{"compound": "Ca2 F6 Mg1", "space_group": "No. 139", "method": "r2SCAN", "effective mass of electrons [m0]": 0.62}
{"compound": "Al4 In1 P4 Sb1", "space_group": "No. 8", "method": "PBEsol", "remark": "doubtful", "effective mass of electrons [m0]": 0.35}